Calculated properties

* gallium nitride/a-Dy₀.₆Si₀.₄O₁.₂₄N₀.₃₁ interface: r2SCAN (remark: a learned potential made the glass) insulator density 6.321 g/cm³, insulator's optical permittivity 3.589
* indium phosphide/a-Hf₂Y₂O₇ interface: r2SCAN (remark: a learned potential made the glass; this method failed its lab check) insulator density 7.044 g/cm³, insulator's optical permittivity 3.930
* amorphous Mg0.7Er0.3O1.15 on GaN: r2SCAN (remark: a learned potential made the glass) insulator density 5.271 g/cm³, insulator's optical permittivity 3.252
* 4H-SiC/a-Ga₀.₈Si₀.₂O₀.₉₇N₀.₄₂ interface: r2SCAN (remark: a learned potential made the glass) insulator density 4.280 g/cm³, insulator's optical permittivity 3.528
* 4H-SiC/a-P₀.₇La₀.₃O₂.₂ interface: r2SCAN (remark: a learned potential made the glass) insulator density 3.202 g/cm³, insulator's optical permittivity 2.494
* tungsten disulfide monolayer/a-ZnO₀.₇₃N₀.₁₈ interface: r2SCAN (remark: a learned potential made the glass; this method failed its lab check) insulator density 5.049 g/cm³, insulator's optical permittivity 4.873
* gallium nitride/a-Dy₂Hf₂O₇ interface: r2SCAN (remark: a learned potential made the glass) insulator density 8.790 g/cm³, insulator's optical permittivity 3.996
* gallium nitride/a-Lu₀.₆Hf₀.₄O₁.₇ interface: r2SCAN (remark: a learned potential made the glass) insulator density 9.314 g/cm³, insulator's optical permittivity 3.840